First-principles data

C$_{14}$H$_{12}$Fe$_2$N$_2$O$_6$ (space group P2$_1$/c, No. 14) / r2SCAN+rVV10 / electron effective mass: 7.60 m₀
CoCu$_3$O$_6$ (space group Cmmm, No. 65) / r2SCAN+U / stiffness coefficient c$_{11}$: 235 GPa / stiffness coefficient c$_{12}$: 120 GPa / stiffness coefficient c$_{13}$: 133 GPa / stiffness coefficient c$_{22}$: 378 GPa / stiffness coefficient c$_{23}$: 135 GPa / stiffness coefficient c$_{33}$: 290 GPa
ZrTi2Bi (space group Cmcm) / r2SCAN / mean atoms-in-molecules (AIM) charge on Zr: 1.10 e / mean atoms-in-molecules (AIM) charge on Ti: 0.33 e / mean atoms-in-molecules (AIM) charge on Bi: -1.76 e
In$_4$Pt$_4$Dy (space group P6$_3$/mmc, No. 194) / r2SCAN / lightness (L*): 77 / redness (a*): 2 / colour coordinate b*: 9 / C*$_{ab}$: 9